r2SCAN+rVV10 predicts that Ga(OH)3 in R3c, #161 has a formation energy from the elements of -1.5 eV/atom. When Ga(OH)3 (phase not stated) is measured, the formation enthalpy is -964 kJ/mol (298 K).